HSE06 hybrid DFT predicts that Y2ScGaN4 [Pmmm] has a density of 5.700 g/cc and a mean NN distance of 2.322 Å. DFT (PBEsol) gives LuInSe2 [R-3m] a density of 7.098 g/cc, a mean NN distance of 2.895 Å, a unit cell dimension a of 3.982 Å, a unit-cell parameter c of 22.88 Å and an average Lu-site bond length (6 nearest neighbors) of 2.793 Å. r2SCAN meta-GGA predicts that Ca2MgNi4In3 [P-4m2] has a density of 5.736 g/cc, a mean NN distance of 2.664 Å, a unit cell dimension a of 4.455 Å, a unit-cell parameter c of 9.971 Å and an average distance from the In site to its first coordination shell of 2.541 Å. r2SCAN meta-GGA predicts that pyrochlore Y₂Mo₂O₇ (-0.8% [001] uniaxial strain) has a density of 5.918 g/cc, a mean NN distance of 2.077 Å, a shortest Y–X distance (X in the first shell) of 2.222 Å, a maximum distance from Y to its first-shell neighbors of 2.468 Å and a mean strain normal to the load axis of 0.235 %. HSE06 hybrid DFT gives HfZrGe2O8 [P-42m] a density of 7.148 g/cc, a mean NN distance of 1.924 Å, a unit cell dimension a of 4.821 Å, a unit-cell parameter c of 5.428 Å and an average Ge-site bond length (4 nearest neighbors) of 1.893 Å. rev-vdW-DF2 predicts that Ti₃VSe₈ [P3̄m1] has a density of 5.456 g/cc, a mean NN distance of 2.539 Å, a unit cell dimension a of 3.490 Å, a unit-cell parameter c of 23.84 Å and an average V-site bond length (6 nearest neighbors) of 2.514 Å. r2SCAN meta-GGA gives Nb₈Re [I4/mmm] a density of 9.771 g/cc, a mean NN distance of 2.804 Å, a unit cell dimension a of 9.858 Å, a unit-cell parameter c of 3.251 Å and an average Re-site bond length (8 nearest neighbors) of 2.782 Å. r2SCAN meta-GGA gives MgSnSe₂ [P4/mmm] a density of 5.145 g/cc, a mean NN distance of 2.895 Å, a unit cell dimension a of 4.096 Å, a unit-cell parameter c of 5.790 Å and an average Sn-site bond length (6 nearest neighbors) of 2.896 Å. DFT (PBEsol) predicts that Mg₂CaBN₃ [P6₃/mmc] has a density of 2.363 g/cc, a mean NN distance of 1.764 Å, a unit cell dimension a of 3.826 Å, a unit-cell parameter c of 15.69 Å and an average Ca-site bond length (3 nearest neighbors) of 2.209 Å. r2SCAN meta-GGA gives Ca4AgGeN2 [Amm2] a density of 3.766 g/cc, a mean NN distance of 2.461 Å, a unit cell dimension a of 4.843 Å, a unit-cell edge length b of 3.536 Å, a unit-cell parameter c of 18.99 Å and an average Ge-site bond length (2 nearest neighbors) of 2.639 Å. r2SCAN meta-GGA predicts that Cu2TlBSe4 [Ama2] has a density of 6.459 g/cc, a mean NN distance of 2.241 Å, a unit cell dimension a of 7.779 Å, a unit-cell edge length b of 7.909 Å, a unit-cell parameter c of 11.00 Å and an average Tl-site bond length (4 nearest neighbors) of 2.667 Å. DFT (PBEsol) predicts that VCo₃Ge₃Si [R3] has a density of 8.024 g/cc, a mean NN distance of 2.350 Å, a unit cell dimension a of 6.543 Å, a unit-cell parameter c of 7.933 Å and an average V-site bond length (13 nearest neighbors) of 2.641 Å. r2SCAN meta-GGA gives Mg₂SnHgSe₄ [C2/m] a density of 6.142 g/cc, a mean NN distance of 2.793 Å, a unit cell dimension a of 13.51 Å, a unit-cell edge length b of 4.022 Å, a unit-cell parameter c of 6.902 Å and a β angle of the conventional unit cell of 99.70 deg. r2SCAN meta-GGA gives LaYMn2CSi2 [Cm] a density of 5.659 g/cc, a mean NN distance of 2.188 Å, a unit cell dimension a of 10.95 Å, a unit-cell edge length b of 3.996 Å, a unit-cell parameter c of 7.064 Å and a β angle of the conventional unit cell of 129.6 deg. r2SCAN meta-GGA predicts that SrCu₃InSe₄ [Ama2] has a density of 5.668 g/cc, a mean NN distance of 2.524 Å, a unit cell dimension a of 10.97 Å, a unit-cell edge length b of 10.97 Å, a unit-cell parameter c of 6.906 Å and an average distance from the Se site to its first coordination shell of 2.519 Å. r2SCAN meta-GGA gives Mg₂SiGe₂ [R3m] a density of 2.978 g/cc, a mean NN distance of 2.539 Å, a unit cell dimension a of 3.712 Å, a unit-cell parameter c of 62.22 Å and an average Mg-site bond length (4 nearest neighbors) of 2.907 Å.